crystal	system	functional	remark	ΔE_B(Zn 1s, initial state) with respect to the pristine-film Zn average [eV]	initial-state contribution to the Zn 1s binding energy shift, referenced to the same atom with no defect present [eV]
In-Ga-Zn oxide (amorphous, 3:1:1 metal atomic ratio)	Zn atom (neighbours O at 1.96, 1.99 and 2.04 Å; H at 1.60 Å; nearest metal In at 3.06 Å; 1.6 Å from the defect) at an O vacancy holding one H (charge -1; as H on metal; the missing O was bonded to 2 In and 2 Zn; nearest metals Zn at 1.7 Å, In at 2.2 Å, Zn at 2.3 Å, In at 2.6 Å and Zn at 3.7 Å)	r2SCAN	not checked against measurements; a learned potential made the glass; it may ionize in a larger cell; metals trap two of the electrons, and in HSE06 such forms are almost never as stable as charge +1; without the cell's charged background, about 0.2 eV higher per unit of positive charge; with the core hole its sign may differ	0.17	-0.06